First-principles data

Crystal	Symmetry	Functional	Thermal expansion along c at 300 K by a learned potential [10⁻⁶/K]
Hf$_{4}$TaN$_{4}$	#87	a learned potential, quasi-harmonic to first order, on a structure that the potential relaxed and DFT didn't	5.0